Calculated properties

crystal; space group; system; functional; directionally averaged tensile surface stress [N/m]
rhombohedral chromium nitride (Cr3N2); R-3c; (10-10)-oriented surface, terminated by Cr3N2 over Cr3N2; r²SCAN; 0.1
orthorhombic Y2Mg intermetallic; Cmcm; (010)-oriented surface, terminated by Mg over Y; r²SCAN; 0.2
monoclinic K4Ge(P2S6)2; C2/c; (001)-oriented surface, terminated by KS over 2 S; r2SCAN+rVV10; 0.0
fergusonite LuNbO4; -; (010)-oriented surface, terminated by 2 O over Lu; r²SCAN; 1.4
Hf3InB; Pm-3m; (111) surface, ending in half a plane of B over Hf3In; r²SCAN; 2.3
triclinic copper phosphide (CuP10); P-1; (100)-oriented surface, terminated by 4 P over 3 P; r2SCAN+rVV10; -0.2
cubic HoHg intermetallic; Pm-3m; (111)-oriented surface, terminated by a half-occupied layer of Hg over Ho; r²SCAN; 1.4
β-FeP4; -; (131)-oriented surface, terminated by P over P and Fe; r²SCAN; 0.6
rock salt ScP; Fm-3m; (111)-oriented surface, terminated by a half-occupied layer of P over Sc; r²SCAN; -0.8
orthorhombic CaMg2Au intermetallic; Cmcm; (001)-oriented surface, terminated by Mg over CaAu; r²SCAN; 0.6
orthorhombic zirconium copper germanide (ZrCuGe); Pnma; (001)-oriented surface, terminated by Cu over Ge; r²SCAN; 1.9
tetragonal CuGa2AsTe2; I-4m2; (116)-oriented surface, terminated by CuGa2AsTe2 over CuGa2AsTe2; r2SCAN+rVV10; 0.5
tetragonal erbium iron silicide (ErFe2Si2); I4/mmm; (101)-oriented surface, terminated by a half-occupied layer of Er over Fe; r²SCAN; -0.1
tetragonal barium silver arsenide (BaAg2As2); I4/mmm; (101)-oriented surface, terminated by a half-occupied layer of Ba over Ag; r²SCAN; 0.7
BaTe2; Pnma; (001) surface, ending in Te over Ba; r2SCAN+rVV10; -0.1
V5As3; I4/mcm; (110) surface, ending in half a plane of As over 2 V; r²SCAN; 2.3
NiAsO2; P2/c; (001) surface, ending in O over NiAs; r²SCAN; 1.3
Tl2CO3; C2/m; (201) surface, ending in Tl over O; r2SCAN+rVV10; 0.1
L12 ZrAl3; -; (110)-oriented surface, terminated by a half-occupied layer of ZrAl over 2 Al; r²SCAN; 2.1
YNi2B2; C2/c; (101) surface, ending in NiB over Y; r²SCAN; 1.7
V5Sb4; I4/m; (100) surface, ending in Sb over V; r²SCAN; 0.9
fluorite PuO2; -; (331)-oriented surface, terminated by O over Pu; r²SCAN; 2.0
monoclinic Sc6GeTe3Se2; C2/m; (10-1)-oriented surface, terminated by Sc over 2 Sc; r²SCAN; 1.7
Mg4Ni; I4/m; (110) surface, ending in Mg over Mg and Ni; r²SCAN; 0.7